{"formula": "CaGa5Si3", "sg": "P4/nmm", "xc": "r2SCAN", "E_f [eV atom⁻¹]": -0.07}
{"formula": "O6Re2Ru", "sg": "P321", "xc": "r2SCAN", "E_f [eV atom⁻¹]": -1.51}
{"formula": "La2Te5V", "sg": "P-1", "xc": "r²SCAN+rVV10", "E_f [eV atom⁻¹]": -1.36}
{"formula": "GeO5W", "sg": "Pc", "case": "nonmagnetic calculation", "xc": "r²SCAN+rVV10", "E_f [eV atom⁻¹]": -2.03}
{"formula": "IrSbTe4", "sg": "P-3m1", "xc": "r²SCAN+rVV10", "E_f [eV atom⁻¹]": -0.10}
{"formula": "B2CoFNO6", "sg": "R3", "xc": "r²SCAN+U+rVV10", "E_f [eV atom⁻¹]": -1.71}
{"formula": "CaIr3", "sg": "R3m", "xc": "r2SCAN", "E_f [eV atom⁻¹]": -0.37}
{"formula": "F15Ni3Sc", "sg": "P6_3/mcm", "xc": "r2SCAN", "E_f [eV atom⁻¹]": -2.06}
{"formula": "Ge3Ir5Sr", "sg": "P2_1/m", "xc": "r2SCAN", "E_f [eV atom⁻¹]": -0.40}
{"formula": "AgBi4GaSn2", "sg": "R3m", "xc": "r²SCAN+rVV10", "E_f [eV atom⁻¹]": 0.08}
{"formula": "NiTi2NbN5", "sg": "Cm", "xc": "r2SCAN", "E_f [eV atom⁻¹]": -1.09}
{"formula": "CI3NNa4O", "sg": "Pnma", "xc": "r2SCAN", "E_f [eV atom⁻¹]": -1.27}
{"formula": "Zr2(CN2)N2", "sg": "Immm", "xc": "r2SCAN", "E_f [eV atom⁻¹]": -1.26}
{"formula": "C5Cu", "sg": "Cmcm", "xc": "r²SCAN+rVV10", "E_f [eV atom⁻¹]": 0.35}
{"formula": "Ge7Nb10", "sg": "P-31m", "xc": "r2SCAN", "E_f [eV atom⁻¹]": -0.52}
{"formula": "BiB2Se6", "sg": "P42/mnm", "xc": "r²SCAN+rVV10", "E_f [eV atom⁻¹]": -0.02}